crystal	symmetry	case	method	result
monoclinic C10H9NO2	P21, No. 4	-	BEEF-vdW	calculated smallest direct gap 2.994 eV
Sr5N2Se2	C2/m	at 2 GPa	hybrid DFT (HSE06)	calculated smallest direct gap 1.814 eV; hole mass (harmonic mean over directions) 1.365 m_e